Crystal; Space group; Case; Functional; Remark; Result
ScNi2Al; P4/mmm; -; DFT (LDA); -; "average DOS within approximately ±0.2 eV of the Fermi level 0.647 states/eV per atom; mean magnitude of the group velocity on the Fermi surface 4.382 10⁵ m/s"
TiIr; Cmmm; -; MS-B86bl; doubtful: it includes the strain energy of another functional's geometry; E_form -0.9 eV atom⁻¹
AlCu2Ag; Ama2, #40; lattice parameters set to AgCu2Sn values; DFT-r2SCAN; -; average DOS within approximately ±0.2 eV of the Fermi level 0.346 states/eV per atom
Rh2MgSrN2; P4/mmm, #123; -; HSE12s; -; calculated E_gap 0.0 eV
Ca3BaS4; P4/mmm, #123; -; DFT (LDA); -; "orientationally averaged effective hole mass (harmonic average) 0.586 m_e; G_Hill 36.53 GPa; Hill-averaged Young's modulus 91.24 GPa; elastic tensor component C11 104.9 GPa; elastic tensor component C12 53.97 GPa"
SnTiSc2O7; Cm, #8; -; rigid-ion Morse (force field); doubtful: it relaxed to a cell whose proportions differ from the given one's by over 8%; softest optical mode frequency at q = 0 (negative if unstable) -78.01 1/cm
LiPr2S3H; Immm; -; DFT-HSE06; doubtful; calculated E_gap 1.4 eV
SnGaSbTe4; R3m, #160; -; optPBE-vdW; -; E_form -0.2 eV atom⁻¹